DFT results

P6/mmm BaAg5(0001) on R-3m SmSI(0001) | r²SCAN+rVV10 with HSE06 band edges (remark: this method failed a lab check: a barrier's change between two metals on one substrate; 4f levels left out) | electron barrier 0.34 eV | hole barrier 2.83 eV